DFT results

Within transition-state theory on rev-vdW-DF2//r2SCAN+rVV10, RuO4 adsorbed on a full inhibitor layer of methanesulfonic acid (bound by MeSO3H + OH* → CH3SO3* + H2O; 0.7 per nm²) on methylated a-SiO₂ (SiOCH model) with 2.8 Si-CH₃ and 1.4 OH per nm² (cell footprint 1.45 nm²) (remark: not checked against measurements; one patch of a glass that a learned potential made; the slab may have a lower form; with estimated vibrations) is found to have an Arrhenius activation energy Ea,des for desorption of the intact molecule, T = 250 °C of 0.29 eV, a base-10 logarithm of the rate constant for desorption of the intact molecule in s⁻¹ at 150 °C of 11.9, a base-10 logarithm of the rate constant for desorption of the intact molecule in s⁻¹ at 250 °C of 12.6 and a base-10 logarithm of the rate constant for desorption of the intact molecule in s⁻¹ at 350 °C of 13.0. Within transition-state theory on optB88-vdW//r2SCAN+rVV10, RuO4 adsorbed on a full inhibitor layer of HCOOH (bound by HCOOH + NH2* → CHO2* + NH3; 4.3 per nm²), less one molecule per cell, on amorphous Si₃N₄ with surface densities of 4.3 NH₂ and 4.3 NH per nm² (cell footprint 1.16 nm²) (remark: not checked against measurements; one patch of a glass that a learned potential made; the slab has a lower form; with estimated vibrations) is found to have an Arrhenius activation energy Ea,des for desorption of the intact molecule, T = 250 °C of 0.59 eV, a base-10 logarithm of the rate constant for desorption of the intact molecule in s⁻¹ at 150 °C of 8.4, a base-10 logarithm of the rate constant for desorption of the intact molecule in s⁻¹ at 250 °C of 9.7 and a base-10 logarithm of the rate constant for desorption of the intact molecule in s⁻¹ at 350 °C of 10.6. Tricarbonyl(trimethylenemethane)ruthenium adsorbed on a full inhibitor layer of iodoethane (bound by EtI → C2H4* + I* + ½ H2; 2.5 per nm²), less one molecule per cell, on pristine Ru(0001) (cell footprint 1.57 nm²) was studied in transition-state theory on rev-vdW-DF2//r2SCAN+rVV10 (remark: not checked against measurements; the inhibitors move aside, over an unknown barrier; with estimated vibrations), where its Arrhenius activation energy Ea,des for desorption of the intact molecule, T = 250 °C equals 2.92 eV, its base-10 logarithm of the rate constant for desorption of the intact molecule in s⁻¹ at 150 °C equals -16.6, its base-10 logarithm of the rate constant for desorption of the intact molecule in s⁻¹ at 250 °C equals -9.9 and its base-10 logarithm of the rate constant for desorption of the intact molecule in s⁻¹ at 350 °C equals -5.4. HfCl4 adsorbed on a full inhibitor layer of 1-hexene (bound by BuCHCH2 → C6H11* + ½ H2; 3.4 per nm²), less one molecule per cell, on bare W(110) (1.48 nm² cell) was studied in transition-state theory on rev-vdW-DF2//r2SCAN+rVV10 (remark: not checked against measurements; it binds more strongly between the inhibitors; rates may be too high at low temperature; with estimated vibrations), where its Arrhenius activation energy Ea,des for desorption of the intact molecule, T = 250 °C equals 0.45 eV, its base-10 logarithm of the rate constant for desorption of the intact molecule in s⁻¹ at 150 °C equals 11.1, its base-10 logarithm of the rate constant for desorption of the intact molecule in s⁻¹ at 250 °C equals 12.2 and its base-10 logarithm of the rate constant for desorption of the intact molecule in s⁻¹ at 350 °C equals 12.8.